DFT results

* As dangling bond (backed by two Ga and one As) with added OH near the interface of Al2O3 on As-terminated GaAs(001), depth 1.2 Å in GaAs from interface 2, between its lower As-terminated (001) face and Al2O3: HSE06 (remark: one site in one model; shallow levels aren't counted; a lower structure may be missing; the passivant also bonds to other atoms; the passivant doesn't stay bonded at the defect; the defect moves or rebonds away from this site; its depth differs with its charge) equilibrium trap charge state with the Fermi level at Ev of GaAs 0.00 e, lowest-energy charge state with the Fermi level at the GaAs CBM -2 e